## K2NiF4-type K2MgF4
r2SCAN results
magnetization M: 0.00 μ_B/atom

## triclinic Ag3BiSe4 (space group #2)
r2SCAN+rVV10 results
magnetization M: 0.00 μ_B/atom

## tetragonal BaAuSn3 (space group #107)
r2SCAN results
magnetization M: 0.00 μ_B/atom

## orthorhombic SrLaCuSe3 (space group #62)
r2SCAN results
magnetization M: 0.00 μ_B/atom

## Mn2Ni2GeSi (space group Pmn21)
r2SCAN results
magnetization M: 1.05 μ_B/atom

## rhombohedral Bi2Sb2S3 (space group #166)
r2SCAN+D4 results
magnetization M: 0.00 μ_B/atom

## beta-NaCaAlF6
r2SCAN results
magnetization M: 0.00 μ_B/atom

## RbDySe4 (space group P4/nbm)
r2SCAN+rVV10 results
remark: 4f moments left out
magnetization M: 0.00 μ_B/atom

## hexagonal LaPt4Zn6 (space group #187)
r2SCAN results
magnetization M: 0.00 μ_B/atom

## tetragonal BaNi2Sn2 (space group #129)
r2SCAN+rVV10 results
magnetization M: 0.00 μ_B/atom

## tetragonal Rb16Hg7TiF32 (space group #123)
r2SCAN0 results
magnetization M: 0.00 μ_B/atom

## Cd2OSe (space group I-42d)
HSE06 results
magnetization M: 0.00 μ_B/atom

## orthorhombic YZr2Ga (space group #63)
r2SCAN+rVV10 results
magnetization M: 0.00 μ_B/atom

## Lu11Y12PdO24(O2)12 (space group Cm)
r2SCAN results
magnetization M: 0.01 μ_B/atom

## RhSbSe (space group P213)
r2SCAN+rVV10 results
magnetization M: 0.00 μ_B/atom

## monoclinic NbSeCl3 (space group #13)
r2SCAN+rVV10 results
magnetization M: 0.00 μ_B/atom